Computed values

MoOCl3 adsorbed on Mo(110) with an Si precoverage of 10.7 nm⁻² (periodic surface cell of 1.12 square nanometres) was studied in rev-vdW-DF2 (remark: the surface itself rearranges), where its q_ads (Bader) equals -2.38 e, its adsorption-induced work function change equals 0.42 eV and its highest harmonic wavenumber of the adsorbate equals 455 cm⁻¹.
SiH3SiH2 adsorbed on Ir(211) precovered with hexafluoroacetylacetonate at 1.6 per nm² (1.82 nm² cell, hfac: hexafluoroacetylacetonate) was studied in rev-vdW-DF2 (remark: a bond is so stretched that an adsorbate may be little more than its pieces), where its q_ads (Bader) equals 0.71 e, its adsorption-induced work function change equals -0.17 eV and its highest harmonic wavenumber of the adsorbate equals 2164 cm⁻¹.
CH3OH adsorbed on Ru(10-15) precovered with 2,4-dimethylpentadienyl at 1.2 per nm² (1.69 nm² cell, dmpd: 2,4-dimethylpentadienyl) was studied in rev-vdW-DF2, where its q_ads (Bader) equals -0.02 e, its adsorption-induced work function change equals -0.18 eV and its highest harmonic wavenumber of the adsorbate equals 3211 cm⁻¹.